At the RPBE//r2SCAN+rVV10 level, the etch step NF3(g) → F (on 1 Ga) + NF2 (on 1 P) (NF3 breaking its N-F bond) on bare (110) facet of GaP (1.25 nm² cell) (remark: not checked against measurements) shows an adsorption energy of the unreacted molecule (negative = exothermic) of 0.23 eV and an E(product) − E(separated reactants) of -1.57 eV.

At the HSE06-D3(BJ)//r2SCAN+rVV10 level, the reaction O-Zr(NEtMe)3* + H2O → O-Zr(NEtMe)2(OH)* + HNEtMe (co-reactant's ligand exchange; following O-H* + Zr(NEtMe)4 → O-Zr(NEtMe)3* + HNEtMe; the grafted Zr is bonded to one O and two OH of the surface) on hydroxylated α-Al$_2$O$_3$(0001) (15.3 bridging OH nm⁻²) (1.37 nm² cell) (remark: not checked against measurements) shows an energy of adsorption of the unreacted species (exothermic taken as negative) of -0.60 eV, a reaction energy with reactants and products at infinite separation of -0.61 eV, a reaction energy from separated reactants to separated products at the most favorable site found of -0.71 eV, a reaction energy ΔE$_r$ before product desorption, referenced to the separated reactants of -0.61 eV and a desorption energy of the gaseous byproduct of -0.01 eV.

According to RPBE//r2SCAN+rVV10, the reaction O-Hf(C5H5)(NMe2)2* + N2H4 → O-Hf(C5H5)(NMe2)(NHNH2)* + HNMe2 (co-reactant's ligand exchange; following O-H* + HfCp(NMe2)3 → O-Hf(C5H5)(NMe2)2* + HNMe2; the grafted Hf is bonded to one O of the surface) on α-cristobalite SiO2(101) with 4.9 single silanols per nm² (1.63 nm² cell) (remark: not checked against measurements) has a precursor-state adsorption energy before reaction (negative = bound) of -0.32 eV, an energy of the separated products relative to the separated reactants of -0.48 eV, an energy of the adsorbed products relative to the separated reactants, before desorption of 0.31 eV and a desorption energy E$_{des}$ (gaseous product) of -0.80 eV.

At the HSE06-D3(BJ)//r2SCAN+rVV10 level, the reaction O-SnBr3* + H2O → O-SnBr2(OH)* + HBr (co-reactant's ligand exchange; following O-H* + SnBr4 → O-SnBr3* + HBr; the grafted Sn is bonded to one O and one OH of the surface) on hydroxylated bixbyite In2O3(111), with 3.4 bridging OH per nm² (1.78 nm² cell) (remark: not checked against measurements) shows a precursor-state adsorption energy before reaction (negative = bound) of -1.02 eV, an energy of the separated products relative to the separated reactants of 0.83 eV, an energy of the adsorbed products relative to the separated reactants, before desorption of 0.46 eV and a desorption energy E$_{des}$ (gaseous product) of 0.38 eV.

According to HSE06-D3(BJ)//r2SCAN+rVV10, the reaction Ti(NMe2)4 → Ti(NMe2)3* + NMe2* (dissociative adsorption) on bare Ge(100) surface with buckled (asymmetric) dimers ordered p(2×2) (1.28 nm² cell) (remark: not checked against measurements; a more strongly bound state lies off this path) has a precursor-state adsorption energy before reaction (negative = bound) of -1.88 eV.

According to RPBE//r2SCAN+rVV10, the reaction O-H* + InMe3 → O-InMe2* + CH4 (first ligand exchange) on hydroxylated wurtzite ZnO (10-10) with terminal OH, bridging OH and H$_2$O densities of 3.0, 3.0 and 3.0 nm⁻² respectively (1.34 nm² cell) (remark: not checked against measurements; other bonds change too) has a precursor-state adsorption energy before reaction (negative = bound) of 0.16 eV.

At the RPBE//r2SCAN+rVV10 level, the etch step (*N)2GeF2 + HF(g) → (*N)GeF3···*NH (HF adding across the Ge-N back bond; once the site has reacted with 1 HF; Ge in place of the reacting Si atom; the site also has a dative bond to *NH2) on β-phase Si$_3$N$_4$(0001) with mixed surface termination, 6.0 NH$_2$ plus 6.0 NH per nm² (1.50 nm² cell) (remark: not checked against measurements) shows an adsorption energy of the unreacted molecule (negative = exothermic) of -0.59 eV, an E(product) − E(separated reactants) of 0.10 eV and a best-site reaction energy, ΔE$_r$, with the separated reactants as the zero of energy of -0.15 eV.

According to HSE06-D3(BJ)//r2SCAN+rVV10, the reaction GaCl3(g) → GaCl2* + Cl* (dissociative adsorption; GaCl2 goes to the N atom and Cl to the Al atom) at two top atoms that face each other across a trough (bare Al and bare N) on bare AlN(10-10) surface (1.23 nm² cell) (remark: not checked against measurements) has a precursor-state adsorption energy before reaction (negative = bound) of -4.26 eV.

According to r2SCAN+rVV10, the etch step (*Ge)(*Si)GeCl2 + HCl(g) → (*Ge)GeCl3 + *SiH (HCl breaking the Ge-Si back bond; once the site has reacted with 1 HCl) on Cl/Si$_{0.5}$Ge$_{0.5}$(100)-(2×1) at a coverage of one Cl on each dimer atom (at the Ge that starts bonded to Cl at 2.17, Cl at 2.18, Si at 2.41 and Ge at 2.45 Å, whose 2.41 Å bond breaks, 1.22 nm² cell) (remark: not checked against measurements; includes the strain of a crowded layer; one random arrangement of the alloy) has an adsorption energy of the pre-reaction complex (negative if exothermic) of -0.21 eV and an E(product) − E(separated reactants) of -0.42 eV.

At the RPBE//r2SCAN+rVV10 level, the reaction MoCl5 → MoCl4* + Cl* (dissociative adsorption) on pristine Pt(111) surface (1.07 nm² cell) (remark: not checked against measurements; its electronic state is in doubt) shows a precursor-state adsorption energy before reaction (negative = bound) of -0.42 eV and an energy of the product relative to the separated reactants of -0.41 eV.

At the HSE06-D3(BJ)//r2SCAN+rVV10 with a ωB97M-V cluster correction level, the etch step (*Si)2(*SiBr)SiBr + MeOH(g) → (*Si)2(*SiBr)Si(OCH3) + HBr(g) (MeOH replacing Br) on (100) silicon with a 2×1 dimer reconstruction and every dimer atom singly Br-terminated (1.18 nm² cell) (remark: not checked against measurements) shows an adsorption energy of the pre-reaction complex (negative if exothermic) of -0.21 eV, a ΔE$_{rxn}$ with reactants and products at infinite separation of 0.15 eV, a reaction energy before product desorption (relative to isolated reactants) of -0.08 eV and a desorption energy E$_{des}$ of the volatile product of 0.23 eV.

According to RPBE//r2SCAN+rVV10, the reaction Si2H6(g) → SiH3* + SiH3* (dissociative adsorption) at the two atoms of one dimer (bare Ge and bare Ge) on Ge$_{0.875}$Sn$_{0.125}$(001) 2×1 surface with spectator H adatoms away from the reaction site, its in-plane lattice fixed to that of Ge (−1.9% strain) (2.56 nm² cell) (remark: not checked against measurements; one random arrangement of the alloy) has a precursor-state adsorption energy before reaction (negative = bound) of 0.22 eV and an energy of the product relative to the separated reactants of -1.05 eV.

According to r2SCAN+rVV10, the etch step SF4(g) → F (on 1 Cu) + SF3 (on 1 O), with the surface's Cu-Cu, Cu-Cu, Cu-Cu, Cu-Cu and Cu-Cu formed, and Cu-Cu, Cu-Cu, Cu-Cu, Cu-Cu and Cu-Cu parted (SF4 breaking its S-F bond) on unpassivated Cu$_2$O(111) surface (1.24 nm² cell) (remark: not checked against measurements; the reference surface relaxed to a lower form; the surface is metastable, as it has a lower form) has an adsorption energy of the pre-reaction complex (negative if exothermic) of -0.92 eV and an E(product) − E(separated reactants) of -0.99 eV.

According to rev-vdW-DF2//r2SCAN+rVV10, the reaction O-H* + Ta(NtBu)(NEt2)3 → O-Ta(NtBu)(NEt2)2* + HNEt2 (first ligand exchange) on amorphous Ta2O5 with 4.7 OH per nm² (1.27 nm² cell) (remark: not checked against measurements; one patch of a glass that a learned potential made) has a precursor-state adsorption energy before reaction (negative = bound) of -1.43 eV, an energy of the separated products relative to the separated reactants of -1.71 eV, a reaction energy at the most stable site found, from separated reactants to separated products of -1.83 eV, an energy of the adsorbed products relative to the separated reactants, before desorption of -2.35 eV and a desorption energy E$_{des}$ (gaseous product) of 0.64 eV.

At the HSE06-D3(BJ)//r2SCAN+rVV10 level, the reaction H2O(g) → OH* + H* (dissociative adsorption) at two neighbouring top atoms (bare C and bare C) on otherwise hydrogen-covered 4H-SiC(000-1) (0.98 nm² cell) (remark: not checked against measurements) shows a precursor-state adsorption energy before reaction (negative = bound) of -0.31 eV and an energy of the product relative to the separated reactants of -2.84 eV.

According to RPBE//r2SCAN+rVV10, the reaction Ga(CH3)3(g) → Ga(CH3)2* + CH3* (dissociative adsorption; Ga(CH3)2 goes to the As atom and CH3 to the Ga atom) at two bonded surface atoms (bare Ga and bare As) on clean GaAs(110), strained by −1.5% in its plane (1.31 nm² cell) (remark: not checked against measurements) has a precursor-state adsorption energy before reaction (negative = bound) of 0.25 eV and an energy of the product relative to the separated reactants of -0.04 eV.